F interstitial in amorphous In-Ga-Zn-O (In:Ga:Zn = 1:3:2), Q = -1, fluoride ion, CN = 2, F–Zn/F–Ga distances 1.95/1.98 Å by r2SCAN meta-GGA (remark: a learned potential made the glass) → ω_max of the defect (harmonic, host fixed) 462 cm⁻¹, net charge on that F (Bader partitioning) -0.81 e